{"formula": "NbVO₅", "sg": "Pmn2₁", "xc": "DFT (PBEsol)", "remark": "doubtful: it includes the strain energy of another functional's geometry", "energy of mixing from V2O5 and Nb2O5 in the Pmmn structure [meV/atom]": 20.93}